Compound  Symmetry  Case  Functional  Work function [eV]
anti-Th3P4-type Bi<sub>3</sub>La<sub>4</sub>  -  (211) surface, top layer La, then Bi  r2SCAN+rVV10  2.27
AlGeSc  Cmcm  (010) surface, top layer Sc, then Ge  r²SCAN  2.92
YbCu4Cd  F-43m  (100) surface, ending in half a plane of Cd over 2 Cu  r²SCAN  4.13
BRh<sub>6</sub>Ti<sub>2</sub>  Fm-3m  (100) surface, top layer Rh<sub>4</sub>B, then Ti<sub>2</sub>Rh<sub>2</sub>  r²SCAN  5.03
FeSi-type AlPt  -  (111) surface, top layer Pt, then 3 Al  r²SCAN  4.72
AlAu<sub>2</sub>Hf  Fm-3m  (111) surface, top layer Au, then Hf  r²SCAN  4.73
C<sub>3</sub>Mo<sub>2</sub>Tm<sub>2</sub>  C2/m  (100) surface, top layer a half layer of C, then Tm  r²SCAN  4.47
Co<sub>5</sub>Sn<sub>7</sub>  I4mm  (101) surface, top layer 2 Sn, then Co  r²SCAN  4.50
Ca<sub>6</sub>Ga<sub>2</sub>O  P2<sub>1</sub>/c  (001) surface, top layer a half layer of O, then 2 Ca  r²SCAN  2.73
CaLi<sub>2</sub>  Fd-3m  (111) surface, top layer a half layer of Ca, then 3 Li  r²SCAN  2.76
HfNZr<sub>2</sub>  Cmc2<sub>1</sub>  (001) surface, top layer a half layer of N, then HfZr  r²SCAN  4.25
(111)-oriented perovskite-type Rh3PrB surface  -  PrRh3 termination above B  r²SCAN  3.89